Computed values

the reaction H2O* → OH* + H* on Mo(110) precovered with 10.7 F per nm², 1.12 nm² cell
functional: harmonic transition-state theory on optB88-vdW//rev-vdW-DF2
remark: the same calculation in rev-vdW-DF2 missed its lab check on clean surfaces' barriers; the layer has a lower arrangement that the search missed; the barrier may be too high, as the path starts above the reactants' lowest state
200 °C forward rate constant, log10(k/s⁻¹): 4.7
300 °C forward rate constant, log10(k/s⁻¹): 6.2
400 °C forward rate constant, log10(k/s⁻¹): 7.3
300 °C reverse rate constant per site at unit coverages, log10(k/s⁻¹): -2.5

reaction Ru(C2H5)Cp(CO)2* + O* → Ru(cyclo[CCHCHCHCH])(C2H5)(CO)2* + OH* on Ru(10-11)
functional: harmonic transition-state theory on RPBE//rev-vdW-DF2
remark: a lower minimum lies just before the saddle
base-10 logarithm of the per-site forward rate constant in s⁻¹ at 200 °C and unit coverages: 3.8
base-10 logarithm of the per-site forward rate constant in s⁻¹ at 300 °C and unit coverages: 5.4
base-10 logarithm of the per-site forward rate constant in s⁻¹ at 400 °C and unit coverages: 6.6